Computed values

| crystal | case | theory | remark | result |
|---|---|---|---|---|
| alpha-cristobalite SiO2 (101) surface carrying 4.9 × 10¹⁴ single silanols/cm² | band of the C-H stretch of CH bonded to two C and Hf (5 modes per cell) at the reacting site after the step O-Hf(C5H5)(NMe2)2* → O-HfH(C5H5)(NMe2)* + MeN=CH2 (earlier: HfCp(NMe2)3 binds at O-H and loses NMe2 as HNMe2), 1.6 nm² per periodic cell | GGA-PBEsol | not checked against measurements; the product may have lower forms; rough, from few k-points | infrared intensity per cell, sum of the two in-plane polarizations 17 km/mol |
| otherwise H-covered Si(001)-2×1, with its top layer of Ge | band of the twist of BH2 bonded to two Ge (mixed with the wag of H bonded to B and Ge; one mode per cell) at the reacting site after the step B2H6(g) → BH3* + BH3(g) (at the two atoms of one dimer (bare Ge and bare Ge)), 2.4 nm² per periodic cell | rev-vdW-DF2 | not checked against measurements; the product may have lower forms | per-cell infrared absorption intensity for light polarized normal to the surface 0.0 km/mol |